First-principles data

Q: What does PBEsol + Boltzmann transport with a constant mean free path give for Ge1 Pd1 Sc1 (P-62m) (r2SCAN-relaxed structure) (remark: not checked against measurements)?
A: The transverse ordinary magnetoresistance Δρ/ρ0 (three-axis mean, B × mean free path = 100 T·nm) is 1.9 %, the transverse ordinary magnetoresistance Δρ/ρ0 (three-axis mean, B × mean free path = 1000 T·nm) is 45 %, the longitudinal orbital MR ratio [ρ(B) − ρ(0)]/ρ(0) at Bℓ = 100 T nm, three-axis mean is 1.0 % and the longitudinal orbital MR ratio [ρ(B) − ρ(0)]/ρ(0) at Bℓ = 1000 T nm, three-axis mean is 19 %.